First-principles data

| formula | symmetry | theory | result |
|---|---|---|---|
| MgB2O4 | C2/c | DFT (LDA) | net spin moment 0.00 μB/atom |
| rock-salt DySe | - | DFT (r2SCAN) | mass per unit volume 8.52 g/cm^3; E_compound − E_competing phases -31 meV/atom; total DOS at the Fermi energy 0.47 per eV per atom |
| Nb4H3Se2S6 | P63/mmc | optB88-vdW | mass per unit volume 4.83 g/cm^3; E_compound − E_competing phases 5 meV/atom; total DOS at the Fermi energy 0.37 per eV per atom |
| Mg14ZnVO16 | P4/mmm | Boltzmann equation in r2SCAN+U | mean relative phonon linewidth at 300 K (BTE, r2SCAN+U) 0.87 % |